Computed values

At the mBEEF level, MgAg2GeTe4 in No. 121 (remark: doubtful: it includes the strain energy of another functional's geometry) shows an enthalpy of formation of -0.36 eV atom⁻¹.